DFT results

Compound, Symmetry, Case, Theory, Formation energy [eV/atom], expt.
CaHfF6, Fm-3m, -, r²SCAN, -4.14, -
CsNbMoN4, F-43m, -, r²SCAN, -0.72, -
monoclinic Y6Ir2Br7, "C2/m, #12", -, PBEsol, -1.46, -
rhombohedral LuScW2N6, "R3, #146", -, r2SCAN+rVV10, -1.18, -
Ca2TlGa, Fm-3m, -, PBE, -0.43, -
orthorhombic LaBi3O4Cl4, "Amm2, #38", -, HSE06, -1.76, -
tetragonal Hg3CdSe, "P4/nmm, #129", -, r2SCAN+rVV10, -0.15, -
tetragonal LiCuSn4Te5, "I-4, #82", -, r²SCAN, -0.30, -
Ti6BePb2, P-62m, -, r²SCAN, -0.14, -
rhombohedral SnF3, "R-3, #148", -, r²SCAN, -2.58, -
hexagonal YGe2Br4F3, "P-6m2, #187", -, r2SCAN+rVV10, -1.74, -
tetragonal PdSeF, "P42/mmc, #131", -, r2SCAN+rVV10, -0.88, -
monoclinic Cs4Zr3Se14, "C2/c, #15", -, r2SCAN+rVV10, -1.23, -
rhombohedral BeGa2O4, "R-3, #148", -, r²SCAN, -2.33, -
tetragonal CsNaH2S2, "I4/m, #87", -, r²SCAN, -0.86, -
monoclinic NbO2(ClO2), "Pc, #7", -, r2SCAN+rVV10, -1.53, -
rhombohedral In(ClO2)3, "R32, #155", -, r²SCAN, -0.20, -
monoclinic Si7PH7, "Pm, #6", -, r2SCAN+rVV10, 0.02, -
rhombohedral Ca3Ga4As, "R-3m, #166", -, r²SCAN, -0.75, -
orthorhombic Ta2Be3B, "Pmm2, #25", -, r²SCAN, -0.46, -
triclinic Cs2Hg3Ge2S8, "P-1, #2", -, r2SCAN+rVV10, -0.67, -
RbKSn4, Cm, -, r²SCAN, -0.25, -
orthorhombic PtCu4Zn2, "Immm, #71", -, r²SCAN, -0.20, -
rhombohedral silver(II) oxide, "R-3, #148", -, r²SCAN, -0.12, "Ag2O2 (P21/c): formation enthalpy -24.3 kJ/mol (single crystal, 298 K)"
cubic CaSn3Te4, "Pm-3m, #221", -, r²SCAN, -0.68, -
K2Si2O5, C2/c, -, r²SCAN, -2.64, "K2Si2O5 (γ): formation enthalpy -593.5 kcal/mol, or -2.86 eV/atom (298 K)"
rhombohedral Hg2Zn2(SO4)3, "R-3c, #167", -, r2SCAN+rVV10, -1.34, -
IrBe2B2, I4/mmm, no spin, r²SCAN, 0.13, -
tetragonal Pt2BeGa2Si, "P-4m2, #115", -, r²SCAN, -0.56, -
trigonal copper ditelluride, "P-3m1, #164", -, r2SCAN+rVV10, -0.01, -
cubic samarium zirconate, "Fd-3m, #227", -, r²SCAN, -3.77, formation enthalpy -4130 kJ/mol (298 K)
β-platinum(II) iodide, -, -, r2SCAN+D4, -0.19, PtI2 (phase not stated): formation enthalpy -17 kJ/mol (298.15 K)